Computed values

Ti-Hg compound TiHg (P4/nmm, no. 129), (001) surface plane, slab: large; r²SCAN; adsorption energy of F by r2SCAN -0.06 eV
Ir-Al compound Ir5Al8 (Pm-3m, no. 221), (110) surface plane, slab: large; r²SCAN; adsorption energy of F by r2SCAN -2.22 eV
Fe-Sn compound Fe2Sn (R-3m, no. 166), (0001) surface plane, slab: large; r²SCAN; adsorption energy of F by r2SCAN -1.28 eV
Pd-Cu compound Pd3Cu2 (R-3m, no. 166), (0001) surface plane, slab: large; r²SCAN; adsorption energy of F by r2SCAN 0.68 eV
Zr4CoP (zirconium cobalt phosphide) (P4/mcc, no. 124); r²SCAN; adsorption energy of F by r2SCAN -2.98 eV
Cr-Al compound Cr5Al8 (I4/m, no. 87), (231) surface plane, slab: large; r²SCAN; adsorption energy of F by r2SCAN -1.40 eV
rock-salt TaC (Fm-3m), (110) surface, slab: large; r²SCAN; adsorption energy of F by r2SCAN -2.19 eV
Fe-Au-Al compound Fe8AuAl (P4/mmm, no. 123), (001) surface plane; r²SCAN; adsorption energy of F by r2SCAN -1.99 eV